Simulation summary

Within r²SCAN, the (101) surface plane of rutile tin dioxide (thickness t = 10.7 Å) is found to have an E$_{vac}$ − E$_{VBM}$ of 7.52 eV. In the lab, SnO2 (P42/mnm) shows an ionisation energy of 7.9 eV. The (010) surface of FeNb2O6 (C2/m) (7.5 Å film) was studied in HSE06, where its E$_{vac}$ − E$_{VBM}$ equals 5.50 eV. Within SCAN+rVV10, the (110) surface plane of F$_6$Fr$_2$InNa (Fm-3m) (thickness t = 12.7 Å) is found to have an E$_{vac}$ − E$_{VBM}$ of 7.83 eV. The (100) surface of MgSbSe2I (C2/m) (19.8 Å film) was studied in PBEsol, where its E$_{vac}$ − E$_{VBM}$ equals 5.39 eV. Within HSE06, the (010) surface plane of IrPTe (Pca2$_1$) (thickness t = 6.1 Å) is found to have an E$_{vac}$ − E$_{VBM}$ of 5.57 eV. Within HSE06, the (100) surface plane of Cd$_3$Se$_2$Te$_3$Zn$_2$ (Imm2) (thickness t = 8.7 Å) is found to have an E$_{vac}$ − E$_{VBM}$ of 5.76 eV. A nanosheet of Pd$_3$PtSe$_8$ (C2/m) (1 monolayer) was studied in HSE06+D3(BJ) (remark: doubtful: this k-mesh is coarse for a metal), where its E$_{vac}$ − E$_{VBM}$ equals 5.87 eV. Within r²SCAN+D3(BJ)-ATM, the (010) surface of KCNSe (P21/c) (7.5 Å film) is found to have an E$_{vac}$ − E$_{VBM}$ of 5.72 eV. The (010) surface plane of C$_2$NiYb (Amm2) (thickness t = 4.5 Å) was studied in PBEsol (remark: 4f levels left out), where its E$_{vac}$ − E$_{VBM}$ equals 4.36 eV. Within HISS+SOC, the (110) surface plane of CuSe$_3$TlZr (Cmcm) (thickness t = 11.0 Å) is found to have an E$_{vac}$ − E$_{VBM}$ of 5.69 eV. A nanosheet of Br$_2$ISc (C2/m) (1 monolayer) was studied in HISS, where its E$_{vac}$ − E$_{VBM}$ equals 7.89 eV. Within r²SCAN+SOC, the (11-20) surface plane of AsAu$_2$PSr$_2$ (P-6m2) (thickness t = 4.4 Å) is found to have an E$_{vac}$ − E$_{VBM}$ of 3.66 eV.